Task: estimate the ωB97M-V/SMD//B3LYP-D4 result for Zr–O bond cleavage in Zr(OH)3-OZr(OH)3 (a cluster model of ZrO2) by H3PO4 in aqueous solution (with 6 extra explicit water molecules and 1 M etchant, route where the new group first attaches to the metal) (remark: this method missed its lab check; the metal has fewer neighbors than in many solids, so may react far more easily than its film; the metal may hold too few waters; ωB97M-V's barriers on metals are below measured ones; forms with a further bridge, which can be much lower, were left out).
Answer: gas-phase electronic energy component of the Gibbs free energy of activation at 25 °C 147.1 kJ mol⁻¹, continuum solvation contribution to the Gibbs energy of activation at 25 °C -75.1 kJ mol⁻¹, vibrational zero-point term in the activation Gibbs energy at T = 25 °C -7.5 kJ mol⁻¹, finite-temperature enthalpy correction to the Gibbs free energy barrier (without ZPVE) at 25 °C 1.2 kJ mol⁻¹ and entropy term (-TΔS) of the free energy barrier at 25 °C -4.0 kJ mol⁻¹

Q: What does ωB97M-V/SMD//B3LYP-D4 give for H3O⁺-assisted cleavage of the Si–O bond by H3PO4 in water for the Si(OSiH3)2(OH)-OH cluster model of SiO2 (associative mechanism, 3 additional explicit waters, preformed etchant complex at 1 mol/L) (remark: this method missed its lab check)?
A: The gas-phase electronic energy component of the Gibbs free energy of activation at 25 °C is -54.9 kJ mol⁻¹, the continuum solvation contribution to the Gibbs energy of activation at 25 °C is 44.8 kJ mol⁻¹, the vibrational zero-point term in the activation Gibbs energy at T = 25 °C is 16.4 kJ mol⁻¹, the finite-temperature enthalpy correction to the Gibbs free energy barrier (without ZPVE) at 25 °C is -1.9 kJ mol⁻¹ and the entropy term (-TΔS) of the free energy barrier at 25 °C is 64.4 kJ mol⁻¹.

Task: estimate the ωB97M-V/SMD//B3LYP-D4 result for the HfF3-NH2 + HF/H3O⁺ reaction (aq, Hf–N cleavage, cluster model of oxidized Hf nitride surface) (3 extra explicit H2O, [preassociated etchant] = 1 M, via initial coordination of the entering group to the metal) (remark: this method missed its lab check; the metal has fewer neighbors than in many solids, so may react far more easily than its film; the metal may hold too few waters; ωB97M-V's barriers on metals are below measured ones).
Answer: gas-phase electronic energy component of the Gibbs free energy of activation at 25 °C 54.1 kJ mol⁻¹, continuum solvation contribution to the Gibbs energy of activation at 25 °C -2.7 kJ mol⁻¹, vibrational zero-point term in the activation Gibbs energy at T = 25 °C -5.7 kJ mol⁻¹, finite-temperature enthalpy correction to the Gibbs free energy barrier (without ZPVE) at 25 °C -0.7 kJ mol⁻¹ and entropy term (-TΔS) of the free energy barrier at 25 °C 2.0 kJ mol⁻¹

Q: What does ωB97M-V/SMD//B3LYP-D4 give for Si(OH)2F–OSiH3 + H2O (aqueous Si–O cleavage, SiO2 cluster model) (in neat water with 6 additional explicit waters, associative route) (remark: this method missed its lab check)?
A: The gas-phase electronic energy component of the Gibbs free energy of activation at 25 °C is -22.7 kJ mol⁻¹, the continuum solvation contribution to the Gibbs energy of activation at 25 °C is 1.8 kJ mol⁻¹, the vibrational zero-point term in the activation Gibbs energy at T = 25 °C is 13.7 kJ mol⁻¹, the finite-temperature enthalpy correction to the Gibbs free energy barrier (without ZPVE) at 25 °C is -5.1 kJ mol⁻¹ and the entropy term (-TΔS) of the free energy barrier at 25 °C is 60.3 kJ mol⁻¹.

Task: estimate the ωB97M-V/SMD//B3LYP-D4 result for the aqueous cleavage of the Si-O bond of Si(OH)2-O in the ring Si(OH)2O(SiH2O)4 (a cluster model of SiO2) by two HF (associative mechanism, 3 additional explicit waters, preformed etchant complex at 1 mol/L) (remark: this method missed its lab check).
Answer: gas-phase electronic energy component of the Gibbs free energy of activation at 25 °C -19.2 kJ mol⁻¹, continuum solvation contribution to the Gibbs energy of activation at 25 °C 0.6 kJ mol⁻¹, vibrational zero-point term in the activation Gibbs energy at T = 25 °C 9.9 kJ mol⁻¹, finite-temperature enthalpy correction to the Gibbs free energy barrier (without ZPVE) at 25 °C -1.9 kJ mol⁻¹ and entropy term (-TΔS) of the free energy barrier at 25 °C 61.1 kJ mol⁻¹

Task: estimate the ωB97M-V/SMD//B3LYP-D4 result for the SiH(SiH3)(OH)-SiH3 + ClO⁻ reaction in water (Si–Si bond oxidation, silicon cluster model) (3 extra explicit waters, c(etchant) = 1 mol/L, oxidation in one step) (remark: this method missed its lab check; only the oxidant's O transfer was searched, and its Cl transfer may be much faster).
Answer: gas-phase electronic energy component of the Gibbs free energy of activation at 25 °C -96.3 kJ mol⁻¹, continuum solvation contribution to the Gibbs energy of activation at 25 °C 66.1 kJ mol⁻¹, vibrational zero-point term in the activation Gibbs energy at T = 25 °C 10.9 kJ mol⁻¹, finite-temperature enthalpy correction to the Gibbs free energy barrier (without ZPVE) at 25 °C -2.0 kJ mol⁻¹ and entropy term (-TΔS) of the free energy barrier at 25 °C 58.5 kJ mol⁻¹

Task: estimate the ωB97M-V/SMD//B3LYP-D4 result for water-induced Si–Br bond scission in the Si(SiH3)3–Br cluster model of post-halogen-etch Si in aqueous media (in neat water with 2 additional explicit waters, associative route) (remark: this method missed its lab check; rough, as its top isn't a saddle).
Answer: gas-phase electronic energy component of the Gibbs free energy of activation at 25 °C -31.3 kJ mol⁻¹, continuum solvation contribution to the Gibbs energy of activation at 25 °C 8.1 kJ mol⁻¹, vibrational zero-point term in the activation Gibbs energy at T = 25 °C 6.4 kJ mol⁻¹, finite-temperature enthalpy correction to the Gibbs free energy barrier (without ZPVE) at 25 °C 0.6 kJ mol⁻¹ and entropy term (-TΔS) of the free energy barrier at 25 °C 41.6 kJ mol⁻¹